{"formula": "a-InGaZnO4 (cooling rate 270 K/ps)", "case": "Zn atom (bonded to 4 O at 1.93 to 2.00 Å), defect-free, quenched sample 8", "xc": "r2SCAN", "remark": "such values missed their lab check; a learned potential made the glass", "⁶⁷Zn quadrupole coupling constant (C_Q) [MHz]": 33.7, "electric field gradient asymmetry parameter": 0.21}
{"formula": "4H-SiC", "case": "Mg_Si, 4H polytype, quasi-cubic (k) Si site, charge -2, no free-carrier scattering, averaged over directions", "xc": "PBEsol (partly with r2SCAN force constants) + T-matrix and Boltzmann transport", "remark": "the same calculation in r2SCAN missed its lab check on dopants that give free carriers; the defect's scattering is probably a little low", "lattice thermal conductivity κ_L (300 K, 1e17 defects/cm³) [W/(m K)]": 425, "κ_L at 300 K with 1 × 10¹⁸ defects/cm³ [W/(m K)]": 422, "lattice heat conductivity for 1 × 10¹⁹ defects per cubic centimeter at 300 K [W/(m K)]": 396, "lattice heat conductivity for 1 × 10²⁰ defects per cubic centimetre at 300 K [W/(m K)]": 290, "κ_ph (T = 300 K, n_def = 1 × 10²¹ cm⁻³) [W/(m K)]": 144}
{"formula": "a-InZnO (In:Zn = 5:1)", "case": "In atom (bonded to 6 O; 2.91 Å from the defect) at interstitial H (charge -1; as a hydroxyl; nearest metals Zn at 2.5 Å, In at 2.6 Å, In at 2.8 Å, In at 2.9 Å and In at 2.9 Å)", "xc": "LAK on r2SCAN geometries", "remark": "such values missed their lab check, which had only other elements; a learned potential made the glass; it may ionize in a larger cell; metals trap two of the electrons, and in HSE06 such forms are almost never as stable as charge +1; includes a lasting rearrangement of the glass", "¹¹⁵In quadrupolar coupling constant C_Q [MHz]": -168}
{"formula": "otherwise Cl-saturated Ge(001)(2×1)", "case": "reaction Si2H6(g) → Si2H5* + H* (dissociative adsorption) at the two atoms of one dimer (bare Ge and bare Ge), 2.56 nm² cell", "xc": "rev-vdW-DF2//r2SCAN+rVV10", "remark": "r2SCAN+rVV10 missed its lab check on barriers", "activation energy from the adsorbed state [eV]": 0.87, "E_TS relative to separated reactants [eV]": 0.01, "E_a,rev [eV]": 1.40, "ΔE‡_overall, largest rise from any state to a subsequent one [eV]": 0.87}
{"formula": "clean rhodium (111) surface", "case": "reaction N2H4 → NH2* + NH2* (dissociative adsorption), 0.99 nm² cell", "xc": "transition-state theory on RPBE//r2SCAN+rVV10", "remark": "r2SCAN+rVV10 missed its lab check on barriers; its electronic state is in doubt; r2SCAN+rVV10's magnetism here may be an artefact", "log10 of the rate constant in s⁻¹ from the adsorbed state at 100 °C": 9.7, "log10 of the rate constant in s⁻¹ from the adsorbed state at 200 °C": 10.4, "log10 of the rate constant in s⁻¹ from the adsorbed state at 300 °C": 10.8, "log10 of the rate constant in s⁻¹ from the adsorbed state at 400 °C": 11.2}
{"formula": "amorphous Si3N4 with 4.3 NH2 and 4.3 NH per nm²", "case": "bis(ethylcyclopentadienyl)ruthenium adsorbed on a full inhibitor layer of benzoic acid (bound by PhCOOH + NH2* → C7H5O2* + NH3; 4.3 per nm²), 1.16 nm² cell", "xc": "transition-state theory on r2SCAN+rVV10", "remark": "not checked against measurements; one patch of a glass that a learned potential made; the slab has a lower form; with estimated vibrations", "Arrhenius E_a for molecular desorption at 250 °C [eV]": 0.59, "log10 A (s⁻¹), molecular desorption, 250 °C": 18.2, "log10 of the first-order rate constant for molecular desorption in s⁻¹ at 150 °C": 11.2, "log10 of the first-order rate constant for molecular desorption in s⁻¹ at 250 °C": 12.6}
{"formula": "wurtzite ZnO", "sg": "P63mc", "case": "Sb_Zn, charge +3, no free-carrier scattering, 1e20 defects/cm³, averaged over directions", "xc": "r2SCAN + T-matrix and Boltzmann transport", "remark": "this method missed its lab check on dopants that give free carriers; the defect's scattering is probably a little low; the change in the bonds probably reaches beyond the atoms calculated", "reduction in lattice thermal conductivity at 300 K [%]": 52, "Δ(1/κ) at 300 K [m K/kW]": 23}
{"formula": "α-cristobalite SiO2(101) surface with 4.9 single silanol groups per nm²", "case": "C atom (in C4H12NO3Si; bonded to 3 H and N; one of 2 alike) of the adsorbed product of the step O-SiMe2(NMe2)* + O3 → O-SiMe(NMe2)(CH2-OOOH)* (earlier: SiMe2(NMe2)2 binds at O-H and loses NMe2 as HNMe2), coverage 0.61 per nm²", "xc": "r2SCAN ΔSCF on r2SCAN+rVV10 geometries", "remark": "its lab check passed, but had no case like this; the product may have lower forms", "carbon 1s ionisation energy referred to the adsorbate-free surface's vacuum level after calibration against a single measured line [eV]": 291.19}
{"formula": "W cluster of 2 atoms on θ-TaN(0001) with the next N layer fully replaced by NH", "case": "unreacted with the surface", "xc": "RPBE", "remark": "the same calculation in r2SCAN+rVV10 missed its lab check; rests on an intact structure that is metastable against reacting with the surface; an idealized termination", "energy of the heaped or upright form less the flat-lying form [eV]": -0.07}
{"formula": "bare Cu(100)", "case": "ordered monolayer of the thiol C8H18S (R-SH → RS* + ½ H2, R = octyl), 5.26 molecules per nm², 2 per cell", "xc": "rev-vdW-DF2", "remark": "not checked against measurements; without the metal adatoms that real thiolates bind", "grafting energy per molecule from the vapour onto the ungrafted surface (favourable when negative) [eV]": -1.98, "areal reaction energy ΔE/A (uncoated surface and gas as reference, ΔE < 0 favorable) [eV/nm²]": -10.4}
{"formula": "Pd2Si", "sg": "P-62m", "case": "interstitial H, most stable site, H next to 4 Pd", "xc": "r2SCAN", "QTAIM atomic charge q(H) [e]": -0.07, "H Bader volume [Å^3]": 3.0}
{"formula": "YTe3", "sg": "Cmcm", "case": "r2SCAN structure, axes a < c < b", "xc": "r2SCAN + spin-orbit coupling", "remark": "without dispersion, so weakly bound layers or chains may lie too far apart", "resistivity–mean free path product for transport along a, constant-λ approximation [×10⁻¹⁶ Ω m²]": 14.4, "(ρ₀λ)_b, constant mean free path [×10⁻¹⁶ Ω m²]": 5430, "ρ₀λ product along c (constant mean free path approximation) [×10⁻¹⁶ Ω m²]": 14.4, "ρ·λ (constant-MFP model, with ρ taken as 3/Tr σ) [×10⁻¹⁶ Ω m²]": 21.5}